| compound | symmetry | system | functional | result |
|---|---|---|---|---|
| Hf2Ge (101) | #140 | 10.2 Å thick | SevenNet-0 (machine-learned potential) | surface energy 1.8 J m⁻² |
| ZrTaC2 | #156 | scandium atom occupying a tantalum lattice site (site 2 of 3), 1-in-9 replacement | hybrid DFT (HSE06) | ΔE_sub -0.4 eV |